First-principles data

[HSE06] cuprite (Cu2O), N interstitial (remark: a lower state may be missing; this method missed its lab check on levels): zero phonon line (electron capture at charge +1) = 1.05 eV, relaxation energy (electron capture at charge +1) = 0.07 eV, emission peak if radiative (electron capture at charge +1) = 0.98 eV, emission width at 300 K (electron capture at charge +1) = 0.14 eV
[RPBE//rev-vdW-DF2] CH3CH2I adsorbed on the Ru(0001) surface with 1.9 preadsorbed EtCp ligands per nm², in-plane cell area 1.59 nm² (remark: the same calculation in rev-vdW-DF2 missed its lab check on clean surfaces): adsorption energy (negative if bound) = -0.06 eV